Simulation summary

At the PBE level, the (11-20) face of titanium arsenide in P6_3/mmc (5.5 Å thick film) shows a surface energy per unit area of 1.38 J/m².

At the PBEsol level, the (010) face of orthorhombic platinum silicide (5.4 Å thick film) shows a surface energy per unit area of 1.70 J/m².

At the PBE level, the (001) face of ordered CoGe0.5Si0.5 in P2_1 (9.0 Å thick film) (remark: doubtful: it includes the strain energy of another functional's geometry) shows a surface energy per unit area of 1.73 J/m².

At the PET-OMat-S (machine-learned potential) level, the (110) face of PbGe in F-43m (6.8 Å thick film) shows a surface energy per unit area of 0.44 J/m².